Simulation summary

Within DFT-HSE06, a Si vacancy with added H near the interface of SiO2 on the polar faces of 4H-SiC (3.2 Å into the 4H-SiC from its (0001) silicon-face interface with SiO$_2$ (interface 1)) (remark: one site in one model; not checked against measurements) is found to have a binding energy (positive if bound) relative to interstitial H 7.0 Å into the 4H-SiC (Fermi level at the CBM of 4H-SiC) of 3.18 eV.